{"compound": "hexagonal Al3Ti4", "space_group": "P6/mmm", "method": "TM", "E_form [eV/atom]": -0.38}
{"compound": "Ga3AlN3Sb", "space_group": "Cm", "method": "HSE06", "E_form [eV/atom]": -0.19}
{"compound": "CdGaBiSe", "space_group": "R3m", "method": "LDA", "E_form [eV/atom]": -0.25}
{"compound": "cubic TlCuPtMg", "space_group": "F-43m", "method": "optPBE-vdW", "E_form [eV/atom]": -0.17}
{"compound": "tetragonal PtY2O2", "space_group": "I4/mmm", "method": "HSE06", "remark": "doubtful: it includes the strain energy of another functional's geometry", "E_form [eV/atom]": -2.77}
{"compound": "tetragonal Zn2AsBr", "space_group": "P-4m2", "method": "PET-OMAD-S (machine-learned potential)", "E_form [eV/atom]": -0.41}
{"compound": "monoclinic Tl2SrBa2AsP3", "space_group": "Cm", "method": "PBEsol", "E_form [eV/atom]": -0.69}
{"compound": "tetragonal Pb2BeMgP4", "space_group": "I-4", "method": "PET-OMAD-S (machine-learned potential)", "E_form [eV/atom]": 0.00}